{"compound": "clean Ge(111) 2×2 surface with Ge adatoms", "system": "reaction NH3(g) → NH2* + H* (dissociative adsorption; NH2 goes to the Ge adatom and H to the Ge rest atom) at an adatom and the nearest rest atom (bare Ge and bare Ge), 1.66 nm² supercell", "method": "r2SCAN+rVV10", "transition-state interatomic distance of the N–Ge bond made in the reaction [Å]": 1.97, "transition-state interatomic distance of the H–Ge bond made in the reaction [Å]": 1.70, "TS bond length of the N–H bond that is cleaved [Å]": 1.53, "lower bound on ν_imag at the transition state [cm^-1]": 957}